compound  case  theory  remark  log10(r_net / s⁻¹) per site at 150 °C, competing reactions neglected  log10(r_net / s⁻¹) per site at 250 °C, competing reactions neglected  log10(r_net / s⁻¹) per site at 350 °C, competing reactions neglected
amorphous Al2O3 with 7.2 OH per nm²  reaction Mo(CO)6 → Mo(CO)5* + CO at a full inhibitor layer of butanoic acid (bound by nPrCOOH + OH* → C4H7O2* + H2O; 4.5 per nm²), less one molecule per cell,, 1.11 nm² cell, gas at 10 Pa  transition-state theory on r2SCAN+rVV10  not checked against measurements; an unconfirmed saddle; one patch of a glass that a learned potential made; the reference layer relaxed to a lower form; the slab has a lower form; with estimated vibrations  -14.7  -12.1  -10.4